CuCo₂O₄ spinel, +1.6% isotropic strain within the (001) plane by LDA (remark: doubtful) → density of states within about 0.4 eV of the Fermi level 0.637 states/eV per atom, spin polarisation near the Fermi level -37.58 %
MgLa2O4 (space group I4/mmm), +0.8% uniaxial strain along [110] by PBE+rVV10L (remark: doubtful) → hole mass (harmonic mean over directions) 1.786 m_e
double perovskite Ba₂YTaO₆ (space group Fm-3m), uniaxial [110] strain of -2% by PBE (remark: without LO-TO splitting) → top optical phonon 805 cm-1
Sn7Ge3Si2 (space group P3m1), -1.6% uniaxial strain along [1-100] by GFN1-xTB (tight binding) → energy relative to the unstrained cell 1.214 meV/atom, uniaxial stress, positive in tension -0.782 GPa
2H-Ge by LDA → elastic constant C44 43.65 GPa
ordered Ge₀.₂₅Si₀.₇₅O₂ (space group P2/m) by PET-MAD-S 1.6 (machine-learned potential) → volume 8.2 Å³/atom
zinc-blende GeC (space group F-43m) by HSE06 (remark: doubtful: the pseudopotential, basis or grid may have caused an error) → calculated smallest direct gap 5.234 eV
VNbTe₄ (space group P-6m2) by PBE+D3(BJ) → energy of formation -0.35 eV/atom
InBr, sheet by PBEsol → calculated band gap 2.21 eV
Hf₁₀NiBi₅ (space group I422) by PBE → volume 22.2 Å³/atom
ordered Ga₀.₅Al₀.₅P (space group P3m1) by PBEsol → volume 20.2 Å³/atom
ZrTaCu2 (space group P4mm) by r2SCAN → density of states within about 0.4 eV of the Fermi level 0.828 states/eV per atom
Mo₃Sb₇ (space group Im-3m), uniaxial [111] strain of +0.5% by PBEsol → calculated band gap 0.00 eV
CuAlS₂ (space group R-3m) by PBEsol (remark: doubtful) → hole mass (harmonic mean over directions) 0.701 m_e; vs measured: CuAlS2 (I-42d): hole mass = 1.1 m_e (single crystal, heavy holes, topmost valence band V1, from exciton translation mass 1.0-1.3, exciton reflectivity analysis)
ordered In₀.₂₅Ga₀.₂₅Al₀.₅Sb₀.₂₅As₀.₇₅ (space group Pm), at 3 gigapascals by PBEsol → lattice constant a 7.126 Å, lattice constant b 4.095 Å, lattice constant c 7.124 Å, density 4.953 g/cm³, mean distance to the nearest neighbour 2.487 Å, shortest distance from Al to its first shell of neighbours 2.454 Å
Sn₂Si₄C₅Ge (space group P3m1), +1% isotropic strain within the (0001) plane by rev-vdW-DF2 → lattice constant a 3.205 Å, lattice constant c 19.16 Å, density 4.700 g/cm³, mean distance to the nearest neighbour 2.000 Å, shortest distance from Sn to its first shell of neighbours 2.076 Å, longest distance from Sn to its first shell of neighbours 2.287 Å